Computed values

amorphous InGaZnO4, O atom (neighbours Ga at 1.93 Å (which has 5 O), Zn at 2.15 Å (4 O), In at 2.23 Å (6 O), In at 2.23 Å (4 O); 2.47 Å from the defect) at an O vacancy (charge +2; the missing O was bonded to 1 In, 1 Ga and 1 Zn; nearest metals Ga at 2.1 Å, Zn at 2.1 Å, In at 2.5 Å, Ga at 3.0 Å and Zn at 3.4 Å); r2SCAN ΔSCF (remark: not checked against measurements; a learned potential made the glass; without the cell's charged background, about 0.2 eV higher per unit of positive charge); core-electron binding energy shift ΔCEBE of O 1s from the O mean in the defect-free film: 0.39 eV